formula	system	functional	remark	piezoelectric strain constant d33 [pm/V]	piezoelectric strain constant d31 [pm/V]	piezoelectric strain constant d15 [pm/V]	d33,f of a substrate-clamped film along the c axis [pm/V]
wurtzite AlN with B on 8.33% of the cation sites and La on 8.33% of the cation sites	stress-free, one quasi-random Al40B4La4N48 cell, single domain	HSE06	the same calculation in r2SCAN+rVV10 missed its lab check	7.7	-3.3	-4.6	5.23